rev-vdW-DF2 run on SiH2I2 adsorbed on Ni/Si-terminated NiSi(111) precovered with 1.9 dmap per nm², 1.54 nm² cell, dmap: 1-dimethylamino-2-propoxide (remark: the layer has a lower arrangement that the search missed) finished: shortest Si-Si bond length at the adsorbate/surface interface = 2.38 Å, closest Si(ads)–Ni(surf) contact = 2.53 Å, closest H(ads)–Ni(surf) contact = 1.64 Å, max. I-Si bond length (adsorbate) = 2.87 Å, max. Si-H bond length (adsorbate) = 1.62 Å
rev-vdW-DF2 run on SiH3SiH2 on silicon-terminated tetragonal MoSi2(112) with a pre-existing CO coverage of 9.7 per nm², cell cross-section 1.24 nm^2 (remark: the surface itself rearranges; the layer rearranges into a lower form than its reference; an adsorbed state may be short-lived; the layer has a lower arrangement that the search missed; may include a further rebuilding of the surface) finished: shortest Si-Si bond length at the adsorbate/surface interface = 2.38 Å, max. Si-H bond length (adsorbate) = 1.50 Å, d(Si–Si) in the adsorbate = 2.35 Å